Simulation summary

[PBEsol] SrZr2N3 (P-3m1): shear modulus = 135 GPa, Young's modulus = 328 GPa
[r²SCAN] BaCaSc2O5(001) (P4/mmm): specific surface energy = 0.9 J/m²
[r²SCAN] BaLa2Ir2H12Te (C2/m): average volume per atom = 13 Å^3/atom
[PBEsol] La4CuGaAs2F2 (P63/mmc): enthalpy of formation = -1.8 eV/atom
[r²SCAN] ordered SrZnSn0.5Si0.5 (Pmmn): magnetic moment = 0.0 μB/atom
[r2SCAN+rVV10] Cs5HI4 (P4/m): enthalpy of formation = -1.5 eV/atom
[HSE06] Tl3AsO4 (thallous arsenate) (P63): calculated smallest direct band-gap energy Eg,dir = 3.75 eV, bandgap calculated with spin–orbit coupling (SOC) = 3.48 eV, density = 6.56 g cm⁻³, decomposition energy (negative if stable) = -108 meV/atom
[r²SCAN] NiPd2Ag2Al2(001) (I4/mmm), no spin: specific surface energy = 1.0 J/m²
[r2SCAN+rVV10] TbYSb2(10-12) (P-3m1): specific surface energy = 1.1 J/m²
[r²SCAN] Pd5AlTe2 (I4/mmm): compression modulus = 51 GPa
[HSE06] La2PtN2 (I4/mmm): calculated smallest direct band-gap energy Eg,dir = 0.18 eV, bandgap calculated with spin–orbit coupling (SOC) = 0.00 eV
[r²SCAN] Y2CoGe4 (Amm2): enthalpy of formation = -0.7 eV/atom